{"compound": "H/W(110) at a coverage of 28.3 atoms/nm²", "system": "recoil ejection of H from the surface, outward normal impulse on an outermost hydrogen atom bound to 1 surface tungsten atom, recoil energy 2.563 eV, one trajectory in a 0.85 nm² simulation cell at 0 K", "method": "r2SCAN molecular dynamics", "peak pull-back force F_max(H) [eV/Å]": 2.43, "displacement of H along the outward surface normal at the maximum restoring force [Å]": 0.53, "polar angle of the outgoing velocity as the H comes free [deg]": 8, "in-plane kinetic energy of H on leaving the surface [eV]": 0.00, "slab kinetic energy as the H atom clears the surface [eV]": 0.14, "displacement of the most displaced slab atom as the hydrogen atom clears the surface [Å]": 0.39}
{"compound": "(0001)-oriented beta-Si₃N₄ with 6.0 NH₂ plus 6.0 NH per nm² of surface", "system": "recoil ejection of H from the surface, outward normal impulse on an outermost hydrogen atom bound to 1 surface nitrogen atom, recoil energy 5.363 eV, one trajectory in a 1.50 nm² simulation cell at 0 K", "method": "r2SCAN molecular dynamics", "peak pull-back force F_max(H) [eV/Å]": 5.42, "displacement of H along the outward surface normal at the maximum restoring force [Å]": 0.44, "polar angle of the outgoing velocity as the H comes free [deg]": 33, "in-plane kinetic energy of H on leaving the surface [eV]": 0.10, "slab kinetic energy as the H atom clears the surface [eV]": 0.16, "displacement of the most displaced slab atom as the hydrogen atom clears the surface [Å]": 0.61}